First-principles data

AuGeS (Pmn2$_1$)
functional: r2SCAN
calculated E$_g$: 0.0 eV

RaTiF$_6$ (R$\bar{3}$m)
functional: r2SCAN
calculated E$_g$: 5.1 eV

CsGa$_3$(SeO$_3$)$_2$F$_6$ (P6$_3$mc)
functional: HSE06
calculated E$_g$: 7.0 eV

CaBi$_2$SnO$_6$ (R3)
functional: HSE06
calculated E$_g$: 4.2 eV

Rh3IrPt2 (P4/mmm)
functional: HSE06
calculated E$_g$: 0.0 eV

ScAuSi (Pnma)
functional: HSE06
calculated E$_g$: 0.0 eV

MoSi$_2$O$_6$ (C2/c)
functional: HSE06
calculated E$_g$: 1.8 eV

C$_{14}$H$_{12}$CoN$_4$O$_5$ (C2/m)
functional: HSE06
calculated E$_g$: 2.1 eV

ordered Zr$_{0.75}$Ti$_{0.25}$ (P6$_3$/mmc)
functional: r2SCAN
calculated E$_g$: 0.0 eV
observed: Zr0.75Ti0.25 (alloy, α (hcp), P63/mmc): band gap 0 eV (a metal, no gap)

CeMn2GaO6 (R3)
functional: HSE06
calculated E$_g$: 1.0 eV

ordered Mg$_{0.5}$Zn$_{0.5}$Te (P$\bar{4}$m2)
functional: HSE06
calculated E$_g$: 2.5 eV

C4H18Cl4MnN8O4 (P21/c)
functional: HSE06
calculated E$_g$: 4.7 eV

ZnSbI (Cmcm)
functional: HSE06
calculated E$_g$: 1.2 eV

CuMnIn$_4$Se$_8$ (R3m)
functional: r2SCAN+rVV10
calculated E$_g$: 0.0 eV

FeRuP4 (P2/m)
functional: HSE06
calculated E$_g$: 1.1 eV

Ba3WN4 (Pnma)
functional: HSE06
calculated E$_g$: 3.1 eV